| Compound | Space group | System | Functional | Result |
|---|---|---|---|---|
| Re9Ir | Amm2 | - | r²SCAN | density 21.23 g/cm³; energy above competing phases 12 meV/atom; cohesive energy 7.58 eV/atom; states at Fermi level 0.73 per eV per atom |
| TaTi6Gd9O28 | P1, no. 1 | - | r²SCAN | calculated band gap 3.3 eV |
| CdCs2GeSe4 | C2/c, no. 15 | (10-1) facet | r2SCAN+rVV10 | surface energy 0.3 J/m2 |
| WMoTe4 | Cm | - | HSE06 | calculated band gap 1.4 eV |
| SnCu3 | P6_3/mmc, no. 194 | - | r²SCAN | lowest thermal expansion in any direction at 300 K by r2SCAN 15.4 10⁻⁶/K; highest thermal expansion in any direction at 300 K by r2SCAN 21.0 10⁻⁶/K |
| Nb2Se | P4/nmm, no. 129 | - | r²SCAN | formation energy -0.6 eV/atom |
| MgScTi6N8 | Fm-3m | - | r²SCAN | calculated band gap 0.0 eV |
| Ge7Te8 | P-3m1, no. 164 | - | r²SCAN | density 5.67 g/cm³; energy above competing phases 31 meV/atom; cohesive energy 3.05 eV/atom; states at Fermi level 0.18 per eV per atom |
| W3KS3 | P6_3/m, no. 176 | - | r²SCAN | formation energy -0.7 eV/atom |
| GaNiTa | F-43m, no. 216 | element: Ni | r2SCAN, harmonic | root-mean-square displacement of Ni along one axis at 298 K by r2SCAN 0.059 Å |
| TeSe2 | P-1 | - | r2SCAN+rVV10 | magnetic moment 0.0 μB/atom |
| tetrapalladium sulfide | P-42_1c, no. 114 | - | r²SCAN | volume 15 Å³/atom |
| In4S5 | R-3m, no. 166 | - | r2SCAN+rVV10 | shear modulus 21 GPa; Young's modulus 54 GPa |
| Pt2PdCuO7 | Cmmm, no. 65 | - | r2SCAN+U | bulk modulus 127 GPa |
| Ga2Tc4Nb3 | I4/mmm, no. 139 | - | PBEsol | resistivity at 300 K of a square wire 8 nm wide 27.3 μΩ cm |
| BaCuO4 | P-1, no. 2 | (011) facet | r2SCAN+U | surface energy 0.3 J/m2 |